DFT results

We ran DFT-r2SCAN on Ir1 Ru1 (Cm) and found that its density of states within about 0.4 eV of the Fermi level is 0.915 states/eV per atom.